DFT results

Crystal; Symmetry; Case; Functional; Remark; Axial ⁹¹Zr hyperfine coupling b (A∥ = a + 2b) [MHz]
monoclinic zirconia; -; (Hf(Zr)–N(O)) defect complex, charge +2, spin 1/2, on the O site with 3 Zr at a mean 2.09 Å, about C1 symmetry, nucleus: Zr with 7 O at 2.03 to 2.29 Å, 3.12 Å from the atom with the most spin; HSE06; the isotropic part lacks core polarization; -2.94
HfZrO4 (HZO); Pc; Sc(Hf), polar orthorhombic phase, Hf and Zr in alternate (001) planes, charge 0, spin 1/2, about C1 symmetry, nucleus: Zr with 7 O at 2.02 to 2.27 Å, 2.27 Å from the atom with the most spin; r²SCAN on HSE06 geometries; "a lower, rearranged state exists; the isotropic part lacks core polarization; in a test radical the isotropic part was over 25% off the all-electron value"; 0.32